DFT results

CdSnS₂ [Pmmm], same cell size and shape as SnPbS₂; r²SCAN; density of states within about 0.4 eV of the Fermi energy 0.055 states/eV per atom
Pu [P21/m]; OFR2 (remark: doubtful); density of states within about 0.4 eV of the Fermi energy 2.313 states/eV per atom; DOS spin polarization near E_F 2.41 %; max. atomic spin moment m_s 2.983 Bohr magnetons
Pd3Ni3GeSi5 [P4mm]; r2SCAN-L; density of states within about 0.4 eV of the Fermi energy 0.304 states/eV per atom
CaY3Al8 [R3m], -2% biaxial strain in the (0001) plane; GGA-PBEsol; density of states within about 0.4 eV of the Fermi energy 0.539 states/eV per atom; E(ε) − E(0) 8.665 meV atom⁻¹; mean in-plane stress (negative in compression) -3.576 GPa
As₂WTe₃ [P3̄m1]; rev-vdW-DF2; density of states within about 0.4 eV of the Fermi energy 0.534 states/eV per atom
Y₄IrTe₃ [Cmmm], ordered, space group Cmmm; OFR2; density of states within about 0.4 eV of the Fermi energy 0.645 states/eV per atom
SiTe₂ [Pa3̄]; r2SCAN+rVV10; density of states within about 0.4 eV of the Fermi energy 0.552 states/eV per atom
Ni₂CuAuTe₈ [C2/m]; r2SCAN+rVV10; density of states within about 0.4 eV of the Fermi energy 0.530 states/eV per atom